DFT results

With HSE06, we obtain for Al on Si's site next to N on O's site in Si2N2O (Cmc21) (charge 0, spin 1, about C1 symmetry, nucleus: N with 3 Si at 1.69 to 1.74 Å, 2.74 Å from the atom with the most spin) a p-projected spin magnetization within the atom's PAW sphere of 0.035 electrons.

With harmonic transition-state theory on optB88-vdW//rev-vdW-DF2, we obtain for surface decomposition of AlH₂(CH₂CHCH₂)* to AlH(CH₂CHCH₂)* + H* on the Al termination of NiAl(100) (remark: the same calculation in rev-vdW-DF2 missed its lab check on barriers) a log10 of the forward rate coefficient in s⁻¹ at 200 °C of 9.2, a log10 of the forward rate coefficient in s⁻¹ at 300 °C of 9.9, a log10 of the forward rate coefficient in s⁻¹ at 400 °C of 10.5, a log₁₀(k_−1/s⁻¹), reverse step, per site with θ = 1 for each reacting adsorbate, T = 300 °C of 8.8 and a log10 of the reactive sticking probability at 300 °C of 0.0.

Calculations on 4H-SiC(000-1), with one H on each top C atom, after adsorbing 4.1 HF per nm² (0.98 nm² cell) with RPBE//r2SCAN+rVV10 (remark: a rebuilt layer, which a real surface needn't reach; on the hexagonally stacked one of this polytype's two terraces; r2SCAN+rVV10 missed its lab check on level shifts) yield a ΔE_vac vs. the unmodified surface (referenced to the potential deep in the slab) of 1.25 eV.

With RPBE ΔSCF on r2SCAN+rVV10 geometries, we obtain for a surface Ta atom (bonded to 4 N, and to P of the adsorbate; 0.7 Å below the adsorbate-free surface's top heavy atom; one of 2 alike) beside reacted PCl3 (split into P (on N and Ta) and 3 × Cl (on Ta)) on distorted, bare (100) slab of cubic TaN (adsorbate coverage of 0.65 per nm²) (remark: its lab check passed, but had no case like this; the thin slab distorts; the surface is metastable, as it has a lower form; the slab is probably too thin, so it may be 0.4 eV off; other products may be lower) a XPS chemical shift of Ta 4f7/2 from the substrate component of -0.57 eV.

Calculations on the reaction CH3OH* → CH3* + OH* on Ir(211) precovered with 1.6 hfac per nm² (1.82 nm² cell, hfac: hexafluoroacetylacetonate) with RPBE//rev-vdW-DF2 yield an activation energy (Ea) relative to the adsorbed reactant state of 1.74 eV and an Ea of the reverse step, with the products adsorbed apart as the reference of 2.26 eV.

Calculations on the reaction TiF4* + SiCl3* → TiF3* + SiCl3F* on Si/Ti-terminated Ti5Si3(0001) with optB88-vdW//rev-vdW-DF2 (remark: this method puts whole depositions too far uphill; the program warned about an electronic state) yield a reaction energy E_rxn, non-interacting separate adsorbates of 0.52 eV.

With optB88-vdW//rev-vdW-DF2, we obtain for bond scission in SiH₃CH₃* giving CH₃* and SiH₃* on the Si-terminated (101̄2) facet of TaSi₂ bearing 11.8 Si adatoms per nm² (supercell area of 1.53 nm²) (remark: the same calculation in rev-vdW-DF2 missed its lab check on clean surfaces' barriers) an activation energy (Ea) relative to the adsorbed reactant state of 1.69 eV, an Ea of the reverse step, with the products adsorbed apart as the reference of 2.77 eV and a transition-state energy referenced to the vapor-phase reactant of 1.21 eV.

With r2SCAN, we obtain for I bound to the N vacancy in HfN (#225) (I coordination: 6 Hf + 12 N) a minimum I-Hf distance of 2.59 Å, a minimum I-N distance of 3.21 Å and a d(I–V_N) with the vacancy at the nearest ideal N site of 0.00 Å.